{"formula": "In5Ga3Se4S4", "sg": "P3m1", "case": "neutral gallium vacancy defect (Vac_Ga) (site 2 of 3), 48-atom cell, from the pure elements", "xc": "HSE06+D3(BJ)", "remark": "doubtful: it includes the strain energy of another functional's geometry", "formation energy [eV]": 3.61}
{"formula": "LaNi4Zn2", "sg": "I4/mmm", "xc": "DFT (r2SCAN)", "density of states within about 0.4 eV of the Fermi level [states/eV per atom]": 0.839}
{"formula": "ZrSnTe4", "sg": "Imma", "case": "neutral tin vacancy defect (Vac_Sn), 24-atom cell, from the pure elements", "xc": "r²SCAN+SOC", "remark": "doubtful: it includes the strain energy of another functional's geometry", "formation energy [eV]": 1.95}
{"formula": "NiAs-type barium oxide", "case": "(11-20) surface, 11.2 Å film", "experiment": "BaO (Fm-3m): ionisation energy = 5 eV (photoemission threshold)", "xc": "DFT-PBEsol", "ionization energy [eV]": 2.08}
{"formula": "MgYSc2Zn4", "sg": "R-3m", "xc": "DFT (r2SCAN)", "density of states within about 0.2 eV of the Fermi level [states/eV per atom]": 0.628}
{"formula": "Sr2TiRuO6", "sg": "Fm-3m", "xc": "PBEsol+DMFT", "largest lasting moment of a d shell in the paramagnet [μB]": 1.536, "largest instantaneous moment of a d shell [μB]": 1.980}
{"formula": "Pb3SnSe4", "sg": "I4/mmm", "case": "(100) surface, 6.1 Å film", "xc": "hybrid DFT (HSE06)", "theoretical smallest direct gap [eV]": 1.667}
{"formula": "CaPd2In7", "sg": "I4/mmm", "xc": "DFT-PBEsol", "lowest optical phonon at the zone centre (negative if imaginary) [cm⁻¹]": 49.16}
{"formula": "Pd2NiAu", "sg": "R-3m", "case": "(10-10) surface, 4.0 Å film", "xc": "HISS", "magnetic moment [μB per atom]": 0.43}
{"formula": "NbIr7", "sg": "Fm-3m", "case": "neutral iridium vacancy defect (Vac_Ir) (next to 12 Ir), 32-atom cell", "xc": "hybrid DFT (HSE06)", "density of states within about 0.4 eV of the Fermi level [states/eV per atom]": 0.541}
{"formula": "Ag2Zn2TeO6", "sg": "C2/m", "case": "(010) surface, 13.8 Å film", "xc": "r²SCAN+D3(BJ)", "surface energy [J/m²]": 0.88}
{"formula": "AgCuCdSiS4", "sg": "I-4", "case": "antimony-on-sulfur substitution (Sb_S), 1 in 16", "xc": "N12", "remark": "doubtful", "net spin moment of the cell [μB]": 0.332, "largest spin moment on one atom [μB]": 0.058}
{"formula": "V5Ru2Fe", "sg": "I4/mmm", "case": "(100) surface, 6.2 Å film", "xc": "HISS", "theoretical band gap [eV]": 0.00}
{"formula": "MgTl2CoF6", "sg": "Fm-3m", "case": "copper-on-cobalt substitution (Cu_Co), 1 in 4", "xc": "DFT (r2SCAN)", "density of states within about 0.4 eV of the Fermi level [states/eV per atom]": 0.269, "spin polarisation near the Fermi level [%]": -100, "net spin moment of the cell [μB]": 10, "largest spin moment on one atom [μB]": 2.777}
{"formula": "Ba2Si (dibarium silicide)", "sg": "Pnma", "case": "(010) surface, 13.2 Å film", "xc": "WC", "remark": "doubtful: it includes the strain energy of another functional's geometry", "surface energy [J/m²]": 0.66}
{"formula": "La3Si2C2", "sg": "I4/mmm", "case": "(100) surface, 7.6 Å film", "xc": "r²SCAN+SOC", "work function [eV]": 3.08}